DFT results

At the transition-state theory on HSE06-D3(BJ)//r2SCAN+rVV10 level, the reaction [C6H4N3]* + HfCl4 → Cl* + [C6H4N3]HfCl3 at a full inhibitor layer of benzotriazole (bound by benzotriazole + OH* → C6H4N3* + H2O; 2.1 per nm²) on amorphous SiO2 with 4.1 OH per nm² (1.45 nm² cell, gas at 10 Pa) (remark: not checked against measurements; an unconfirmed saddle; one patch of a glass that a learned potential made; the slab has a lower form; with estimated vibrations) shows a log10 of the net rate per site in s⁻¹ at 150 °C, for this reaction in the absence of competing ones of -5.7, a log10 of the net rate per site in s⁻¹ at 250 °C, for this reaction in the absence of competing ones of -3.8 and a log10 of the net rate per site in s⁻¹ at 350 °C, for this reaction in the absence of competing ones of -3.2.
According to DD-RSH-CAM, Al at an interstitial site (Al_i) in tetragonal perovskite PbTiO3 (remark: this charge state isn't settled) has a nearest-neighbour Al–O distance, charge state +3 of 1.78 Å and a nearest-neighbour Al–O distance, charge state +2 of 1.78 Å.
According to PBEsol ΔSCF on r2SCAN+rVV10 geometries, a C atom (in C2H3O; bonded to 3 H and C) of reacted acetic acid (split into C2H3O (on Ni and Si) and OH (on Si)) on bare NiSi(010), in the setting Pnma, whose b is the shortest axis (coverage 0.89 per nm²) (remark: its lab check passed, but had no case like this; the thin slab distorts; the surface is metastable, as it has a lower form; other products may be lower) has a binding energy of the C 1s photoemission line (zero at the Fermi level, calibrated using one measured line) of 284.28 eV.
At the r2SCAN + SOC level, L21 CuAuZn2 (r2SCAN structure) (remark: the lattice has imaginary phonons at 295 K in one or more functionals) shows a ρ₀λ product (constant mean free path approximation) of 8.23 ×10⁻¹⁶ Ω m².